Simulation summary

[WC] TiTa₂CN₂ in P3̄m1: formation energy from the elements = -1.25 eV per atom
[PET-OMAD-S (machine-learned potential)] Pt₄AsP₆N in P1: formation energy from the elements = -0.54 eV per atom
[PET-OMat-S+D3(BJ) (machine-learned potential)] BeZnTe₂ in P4̄m2: formation energy from the elements = -0.33 eV per atom
[DFT (r2SCAN)] BaPdGe₂ in R3̄m: formation energy from the elements = -0.67 eV per atom
[hybrid DFT (HSE06)] ordered ScGa₀.₅Al₀.₅ in Pmma (remark: doubtful: it includes the strain energy of another functional's geometry): formation energy from the elements = -0.56 eV per atom
[r2SCAN+D3(BJ)-ATM] ScAgTe₂ in P4̄2₁m: formation energy from the elements = -0.93 eV per atom
[vdW-DF2] LiZnH₃ in R3̄c: formation energy from the elements = -0.18 eV per atom
[RPA@r2SCAN] LiZrRhPb in F4̄3m: formation energy from the elements = -0.59 eV per atom
[hybrid DFT (HSE06)] MgHgZnCdTe4 in Cm: formation energy from the elements = -0.62 eV per atom
[DFT-LDA] Cd₃S₂Te in Imm2 (remark: doubtful: it includes the strain energy of another functional's geometry): formation energy from the elements = -0.54 eV per atom
[hybrid DFT (HSE06)] LaZr₃Al₈ in P3m1: formation energy from the elements = -0.54 eV per atom
[rSCAN] CdHf₃N₄ in Pm3̄m: formation energy from the elements = -1.43 eV per atom
[DFT (PBEsol)] AgAlS₂ in Pna2₁: formation energy from the elements = -0.77 eV per atom
[hybrid DFT (HSE06)] In₂BAlSb₂P₂ in P1 (remark: doubtful: it includes the strain energy of another functional's geometry): formation energy from the elements = -0.15 eV per atom
[AM05] Ru₄CuAl₅ in P4/mmm (remark: doubtful: it includes the strain energy of another functional's geometry): formation energy from the elements = -0.57 eV per atom
[hybrid DFT (HSE06)] orthorhombic NaBF₄: formation energy from the elements = -3.10 eV per atom [lab value: formation enthalpy = -1844.7 kJ/mol, or -3.1865 eV/atom (298 K)]